First-principles data

Task: estimate the r2SCAN result for Heusler InPd2Er.
Answer: lightness (L*) 79, redness (a*) 4, yellowness (b*) 38 and C* value in CIELAB color space 38

Task: estimate the r2SCAN result for Pd2NiTa [Pmmn].
Answer: lightness (L*) 80, redness (a*) 0.00, yellowness (b*) 1 and C* value in CIELAB color space 1